{"compound": "YAgAl", "space_group": "P-62m", "method": "HSE03+SOC", "density of states within about 0.2 eV of the Fermi level [states/eV per atom]": 0.508}
{"compound": "Rb2MgC2O6", "space_group": "R-3m", "method": "r²SCAN", "remark": "doubtful", "hole mass (harmonic mean over directions) [m_e]": 1.872}
{"compound": "inverse Heusler Mn2RuSn", "method": "PET-OMat-S (machine-learned potential)", "energy of formation [eV/atom]": 0.0}
{"compound": "Sn2Ge4SiC", "space_group": "Fmm2", "system": "uniaxial strain ε = +2.4% along [001]", "method": "r²SCAN", "lowest optical phonon at the zone centre (negative if imaginary) [cm⁻¹]": 83.87}